Calculated properties

With DFT (LDA), we obtain for Fe substituting for Mn (site 1 of 2) in Cs2Mn3S4 (Ibam) (16.7% Fe) (remark: not the ground state; doubtful: the moment doesn't fit the electron count, so bands are partly filled on this k-mesh) a cell spin magnetic moment of 23.5 μB and a maximum site-projected spin moment of 3.854 μB. With DFT (LDA), we obtain for a 2D slab of MnTiI$_{6}$ (R3, rhombohedral) (1 layer thick) an ionization potential (IP) of 5.7 eV. Calculations on TiSnS2Se2 (P3m1) with rSCAN (remark: doubtful: it includes the strain energy of another functional's geometry) yield a heat of formation of -0.9 eV per atom. Calculations on CdZnW$_{2}$O$_{8}$ (P2, monoclinic) with DFT (LDA) yield an average electron effective mass of 1.77 m_e. Calculations on a Zr-for-Sc substitution (site 1 of 2) in Sc$_{4}$InN$_{5}$ (R$\bar{3}$m, rhombohedral) (dopant: Zr, 6.25%) with DFT-PBE yield a calculated widest gap in the density of states around E$_{F}$ of 0.438 eV and a calculated energy of the lowest unoccupied state relative to the highest occupied state of 0.000 eV. With DFT-PBE, we obtain for the (001) surface of B20 CoSi (P213) (8.9 Å film) a specific surface energy of 1.9 J/m2. With GFN1-xTB (tight binding), we obtain for Si$_{5}$Ge$_{3}$ (P$\bar{4}$3m, cubic) a shear sound speed (polycrystalline) of 3.539 km/s and a Debye temperature from elastic wave velocities of 413.8 K. Calculations on 3R-molybdenum diselenide with PET-OMat-S+D3(BJ) (machine-learned potential) yield an atomic volume of 20 Å^3/atom. With optB88-vdW, we obtain for Ti$_{2}$NP (R$\bar{3}$m, rhombohedral) (remark: doubtful: the average over energy may be far from the value at the Fermi level itself, and can even change the other way) a density of electronic states g(E) within roughly 0.4 eV on either side of the Fermi level of 0.458 states/eV per atom. With rev-vdW-DF2, we obtain for a 2D slab of titanium ditelluride (TiTe$_{2}$) (R3m, rhombohedral) (4 layers thick) (remark: doubtful) a density of electronic states g(E) within roughly 0.2 eV on either side of the Fermi level of 0.474 states/eV per atom. With LDA (VWN), we obtain for In2GaP2Bi (P3m1) (under -1% of biaxial strain in the (0001) plane (on the ordered crystal's own axes)) a density of electronic states g(E) within roughly 0.4 eV on either side of the Fermi level of 0.078 states/eV per atom. Calculations on MgZnCdO$_{3}$ (Cm, monoclinic) with SevenNet-l3i5 (machine-learned potential) yield an atomic volume of 14 Å^3/atom. Calculations on the (11$\bar{2}$0) InAlAsSb surface (P3m1, trigonal) (thickness t = 10.8 Å) with DFT-PBEsol yield a mean NN distance of 2.544 Å, a geometric slab thickness excluding atomic radii of 9.221 Å and a minimum interatomic distance of 2.412 Å. Calculations on the (11-20) surface of SrMgSeTe (R3m) (6.5 Å film) with MACE-MPA-0 (machine-learned potential) yield a specific surface energy of 0.5 J/m2. Calculations on Cd$_{3}$SeTe$_{2}$ (P3m1, trigonal) with DFT (r2SCAN) yield a cell length a of 4.537 Å and a c-axis length of 22.28 Å. Calculations on the (100) tetragonal diiron arsenide surface (P4/nmm, tetragonal) (thickness t = 5.5 Å) with MACE-MPA-0 (machine-learned potential) yield a specific surface energy of 1.4 J/m2. Calculations on a N-for-S substitution (site 4 of 5) in W$_{4}$S$_{5}$Se$_{3}$ (P3m1, trigonal) (1 of 15 replaced) with PBE+D3(BJ) yield a calculated energy of the lowest unoccupied state relative to the highest occupied state of 0.000 eV. Calculations on the (010) In$_{2}$GaAlSb$_{4}$ surface (Cm, monoclinic) (thickness t = 9.1 Å) with DFT-PBE yield a calculated VBM–CBM gap of 0.8 eV. Calculations on a (110)-oriented surface of clausthalite (lead(II) selenide) (thickness t = 11.0 Å) with hybrid DFT (HSE06) yield an E$_{vac}$ − E$_{CBM}$ of 4.2 eV. As measured, PbSe (Fm-3m) has an electron affinity of 4.2 eV. With DFT-PBE, we obtain for a W-for-Mo substitution (site 1 of 3) in TiMoN$_{2}$ (P$\bar{6}$, hexagonal) (1 of 9 replaced) (remark: doubtful) a density of electronic states g(E) within roughly 0.4 eV on either side of the Fermi level of 0.232 states/eV per atom. With PBEsol+D3, we obtain for Ge$_{3}$Sn$_{2}$SiN$_{8}$ (Pm, monoclinic) an atomic volume of 13 Å^3/atom. With DFT-PBE, we obtain for the (10$\bar{1}$0) SnSiC$_{2}$ surface (P6$_{3}$mc, hexagonal) (thickness t = 11.6 Å) a mean NN distance of 1.940 Å, a geometric slab thickness excluding atomic radii of 10.67 Å and a minimum interatomic distance of 1.740 Å. With DFT (LDA), we obtain for the (010) PdPt$_{5}$Ge$_{3}$ surface (Amm2, orthorhombic) (thickness t = 11.8 Å) a work function of 5.4 eV. With PBE+D3(BJ), we obtain for an As-for-S substitution (site 1 of 3) in TiSnS$_{3}$Se (P3m1, trigonal) (dopant: As, 8.33%) a cell length a of 3.587 Å, a c-axis length of 11.20 Å, a mean distance between the dopant and its 3 nearest neighbours of 2.605 Å and a lattice volume change on a per-atom basis of -1.463 %.